First-principles data

formula & functional & remark & result \\
\hline
HCl/h-BN (single molecule, free-standing monolayer, vacancy of one N and its three neighbours, 6 rim atoms replaced by O) & RPBE-D3(0) on r²SCAN+rVV10 geometries & r2SCAN+rVV10 missed its lab check on the few such cases measured; partly strain, at r2SCAN+rVV10's lattice constant & transition-state energy E_TS for crossing the membrane, relative to the free gas 1.85 eV; activation barrier E_a for the physisorbed species to penetrate the sheet 2.19 eV \\
one HF molecule on free-standing graphene with a divacancy & r²SCAN+rVV10 & r2SCAN+rVV10 missed its lab check on the few such cases measured; bonds of the sheet break open; one such state, which may not be the lowest & energy relative to the free gas (dissociated and chemisorbed) -1.34 eV \\
one He atom on free-standing graphene with a divacancy whose 4 rim atoms are replaced by O & r²SCAN+rVV10 & r2SCAN+rVV10 missed its lab check on the few such cases measured & transition-state energy E_TS for crossing the membrane, relative to the free gas 1.29 eV; E(physisorbed system) − E(clean surface) − E(free adsorbate) -0.020 eV; activation barrier E_a for the physisorbed species to penetrate the sheet 1.31 eV \\